crystal; system; functional; remark; length of the shortest carbon–hydrogen bond [angstrom]; longest C–H bond [angstrom]; length of the C–N bond [angstrom]; Δz above the uppermost heavy atom of the adsorbate-free surface [angstrom]
amorphous SiO2 after drying, with 1.4 free OH/nm² and exposed, strained Si centers; "C atom (bonded to 3 H and N; one of 10 alike) of intact adsorbed Ta(NMe2)5, at a coverage of 0.69/nm²"; r2SCAN+rVV10; "one small patch, and a learned potential made the glass; the surface is metastable, as it has a lower form; at best metastable, as a reacted form is lower"; 1.09; 1.10; 1.45; 2.0